Calculations on CrMnB2 [Amm2, #38] with r2SCAN yield a ΔE_f of -0.4 eV atom⁻¹.